HSE06 hybrid DFT run on hexagonal Cu7Zn2 (#189), (10-10) facet, film 18.0 angstroms in thickness finished: workfunction = 4.54 eV
r2SCAN meta-GGA run on rhombohedral MnFe3Co3 (#160) finished: computed energy gap = 0.00 eV
HISS run on triclinic Y2CuS2Te2O14 (#2), Al at the S position (Al_S), 1 in every 6 substituted finished: computed widest DOS gap near the Fermi level E_F = 2.140 eV, computed energy of the lowest unoccupied state relative to the highest occupied state = 2.041 eV, total spin magnetic moment of the cell = 0.000 μB, largest atomic spin magnetic moment = 0.262 μB
AM05 run on rhombohedral Y2PTe (#160), La at the Y position (La_Y) (3-fold site), 1 in every 14 substituted (remark: doubtful: it includes the strain energy of another functional's geometry) finished: energy of substitution = 0.17 eV
r2SCAN meta-GGA run on hexagonal CrSnO2 (#194) finished: spin polarisation in the vicinity of the Fermi level = 9.14 %, largest atomic spin magnetic moment = 2.629 μB
DFT-LDA run on monoclinic MnSnS4 (#10) finished: mean density of states in a window of roughly ±0.2 eV centred on E_F = 0.243 states/eV per atom, spin polarisation in the vicinity of the Fermi level = -26.53 %, largest atomic spin magnetic moment = 2.770 μB
TM run on orthorhombic Ba2LiAg3In2Ge2 (#25) finished: mean density of states in a window of roughly ±0.4 eV centred on E_F = 0.564 states/eV per atom
r2SCAN meta-GGA run on tetragonal ordered Hf0.6Zr0.4N (#139), O at the N position (O_N) (next to 1 Hf and 5 Zr), 1 in every 25 substituted finished: lattice parameter along the a axis = 3.217 angstrom, unit cell dimension c = 22.77 angstrom, avg. dopant–NN distance (6 neighbors) = 2.342 angstrom, lattice volume change on a per-atom basis = 0.032 %